transition-state theory on ωB97M-V//r²SCAN+rVV10 gives the reaction [C4H7O2]* + Mo(CO)6 → [C4H7O2]Mo(CO)5* + CO at a full inhibitor layer of butanoic acid (bound by nPrCOOH + OH* → C4H7O2* + H2O; 3.4 per nm²) on OH-terminated amorphous SiO$_{2}$ (4.1 OH nm⁻²) (1.45 nm² supercell, gas pressure 10 Pa) (remark: not checked against measurements; an unconfirmed saddle; one patch of a glass that a learned potential made; the separated products may be too high; the slab has a lower form; with estimated vibrations) a lg(r$_{net}$ / s⁻¹) per site, competing pathways excluded, T = 150 °C of -4.5, a lg(r$_{net}$ / s⁻¹) per site, competing pathways excluded, T = 250 °C of -3.6 and a lg(r$_{net}$ / s⁻¹) per site, competing pathways excluded, T = 350 °C of -2.9.